r2SCAN+rVV10 predicts that a single W adatom on a bilayer of Ag adopting the in-plane lattice of W(110) (remark: a lower site may have been missed; the adatom is metastable, as it's lower once it enters or rearranges the surface; the added element's arrangement is assumed) has an adatom–Ag bond length (shortest) at the most stable site of 2.77 Å, a perpendicular height over the clean surface's highest atom, in the most favorable site of 2.03 Å, a net Bader charge at the lowest-energy adsorption site of 0.27 e and an absolute Hirshfeld spin moment of the adatom at its most stable site of 4.10 μB. r2SCAN+rVV10 gives an individual Co adatom on Ag(111) at +1.5% (tensile) in-plane biaxial strain an adatom–Ag bond length (shortest) at the most stable site of 2.56 Å, a perpendicular height over the clean surface's highest atom, in the most favorable site of 1.86 Å, a net Bader charge at the lowest-energy adsorption site of 0.20 e, an absolute Hirshfeld spin moment of the adatom at its most stable site of 2.15 μB and a ΔE_hcp-fcc of 0.003 eV.